DFT results

- tantalum niobium silicide (Ta2NbSi) [#40]: HISS density of states within about 0.2 eV of the Fermi energy 0.820 states/eV per atom
- Hf2RhAu3 [P4mm], -1% uniaxial strain along [110]: HSE06 density of states within about 0.2 eV of the Fermi energy 0.350 states/eV per atom, E_strain 1.494 meV atom⁻¹, applied uniaxial stress (σ > 0 for tension) -2.729 GPa
- GeSiCSn [#156]: MS2 density of states within about 0.2 eV of the Fermi energy 0.037 states/eV per atom
- ScAu4In [Cmmm], on the lattice of YAu4In: WC density of states within about 0.2 eV of the Fermi energy 0.368 states/eV per atom